Computed values

Ca2CdN2 (I4/mmm); HSE06's gap, shifted by Allen-Heine-Cardona theory (r2SCAN) and a learned potential's expansion (of a structure that only it relaxed); band gap energy Eg at room temperature (phonons calculated with r2SCAN) 0.73 eV
MgZn3Te4 (I-42m, No. 121); HSE06's gap, shifted by Allen-Heine-Cardona theory (r2SCAN) and a learned potential's expansion (of a structure that only it relaxed); band gap energy Eg at room temperature (phonons calculated with r2SCAN) 2.21 eV